DFT results

ZnMn3O7 in R-3, Li_Zn defect, 1 in every 4 substituted by r²SCAN+rVV10 (remark: not the ground state; doubtful: it includes the strain energy of another functional's geometry) => substitution energy E_sub 0.63 eV
TiMnFeAl in F-43m by MACE-MPA-0 (machine-learned potential) => polycrystalline P-wave velocity 6.787 km/s, transverse sound velocity vt of the polycrystalline aggregate 3.977 km/s, θD^el 562.7 K
CaHf3Pd12 in P4/mmm by optPBE-vdW => D(E) averaged from about 0.4 eV below to about 0.4 eV above EF 0.278 states/eV per atom
PtPdZn4 in C2/m, (100) surface, 16.2 Å film by GGA-PBEsol => D(E) averaged from about 0.2 eV below to about 0.2 eV above EF 0.283 states/eV per atom
TiMo5PtAl in Pmm2, neutral Pt_Ti defect, periodic cell with 32 atoms by r²SCAN+D3(BJ)-ATM => D(E) averaged from about 0.4 eV below to about 0.4 eV above EF 0.758 states/eV per atom
Ba2SnBi2 in P4/mbm by PET-OMAD-S (machine-learned potential) => lowest optical phonon frequency at Γ (imaginary shown as negative) 27.40 cm-1
InB2P2As in P3m1 by GGA-PBEsol => D(E) averaged from about 0.4 eV below to about 0.4 eV above EF 0.214 states/eV per atom
TiMoMn4 in F-43m, neutral Ti_Mo defect, 24-atom cell, chemical potentials of the pure elements by r2SCAN meta-GGA => formation enthalpy -0.72 eV
Li6AsSb(11-20) slab in P-6m2, 11.2-Å-thick slab by mBEEF => electron affinity (EA) 3.19 eV
Ca2Cu3Ga in P63/mmc, (10-10) surface, 4.6 Å film by HISS (remark: doubtful: it includes the strain energy of another functional's geometry) => E_surf 0.70 J/m^2
chalcopyrite silver aluminum sulfide in I-42d by AM05 => calculated largest energy gap near the Fermi level 2.059 eV, calculated E_gap (HOMO-LUMO) 2.059 eV; vs experiment: band gap 3.13 eV (chalcopyrite)
Pt3Ag5(110) slab in P4/mmm, 4.0-Å-thick slab by GGA-PBEsol => E_surf 1.57 J/m^2
Lu2ScAlO6 in R3, neutral V_Lu defect (site 1 of 2), periodic cell with 40 atoms by r2SCAN meta-GGA => average outward relaxation of the first-neighbor shell around the defect 0.110 angstrom, largest displacement magnitude among host-lattice atoms 0.689 angstrom
Co2ZnAl3(110) slab in P4/mmm, 6.1-Å-thick slab by r²SCAN+rVV10 => E_surf 1.82 J/m^2
Ta3VN4 in P-6m2 by GGA-PBEsol => calculated E_gap (HOMO-LUMO) 0.000 eV
V11Ir in C2/m, neutral v_V defect (site 4 of 5), periodic cell with 24 atoms by r²SCAN+SOC => D(E) averaged from about 0.4 eV below to about 0.4 eV above EF 1.236 states/eV per atom
A15 Nb3In, Ti_Nb defect, 1 in every 24 substituted by r2SCAN meta-GGA => substitution energy E_sub -0.28 eV
Ni2In2Bi(11-20) slab in P3m1, 8.8-Å-thick slab by MS-PBEl => D(E) averaged from about 0.2 eV below to about 0.2 eV above EF 0.486 states/eV per atom
Pt2Au3 in R-3m by HSE06 hybrid DFT => calculated E_gap 0.00 eV
MgAgP(110) slab in F-43m, 8.6-Å-thick slab by HSE12s => calculated E_gap 0.80 eV
vacancy-ordered double perovskite cesium zirconium chloride, neutral V_Cs defect, 36-atom cell, chemical potentials of the pure elements by optB88-vdW (remark: doubtful: it includes the strain energy of another functional's geometry) => formation enthalpy 6.42 eV
ZrBrCl in R3m by r2SCAN meta-GGA => calculated lowest direct bandgap 1.551 eV
FeGaGe(010) slab in Fddd, 8.5-Å-thick slab by HSE06 hybrid DFT => calculated E_gap 0.00 eV
SrRhNiGa2 in I-4m2, Co substituting for Rh, 1 in 5 by PET-OMat-S (machine-learned potential) => substitution energy E_sub 1.04 eV
Cu2Zn3 in Fdd2, (010) surface, 9.2 Å film by HSE06 hybrid DFT => D(E) averaged from about 0.2 eV below to about 0.2 eV above EF 0.266 states/eV per atom
Co12NiPd3 in P-6m2 by EAM (force field) => θD^el 360.0 K
KReCl6 in Fm-3m by SevenNet-0 (machine-learned potential) => compression modulus 8 GPa
Ba2GaNbO6 in P4/mmm, neutral V_Nb defect, 40-atom cell, chemical potentials of the pure elements by MACE-MPA-0 (machine-learned potential) => formation enthalpy 13.53 eV
MgAu8Ga2 in P-1, neutral V_Au defect (site 1 of 4), periodic cell with 33 atoms by r2SCAN meta-GGA => average outward relaxation of the first-neighbor shell around the defect -0.093 angstrom, largest displacement magnitude among host-lattice atoms 0.175 angstrom
TiCrC in P-62m, Ge_C defect (9-fold site), 1 in every 9 substituted by HSE06 hybrid DFT (remark: doubtful) => total spin magnetic moment of the cell 11.34 Bohr magnetons, maximum local spin moment 1.931 Bohr magnetons
MnCl4 (manganese tetrachloride) in C2/c by vdW-DF-C09 => maximum local spin moment 2.713 Bohr magnetons
Y2Ni12P7 in P-6, S_P defect (3-fold site), 1 in every 14 substituted by r²SCAN+rVV10 => D(E) averaged from about 0.4 eV below to about 0.4 eV above EF 0.531 states/eV per atom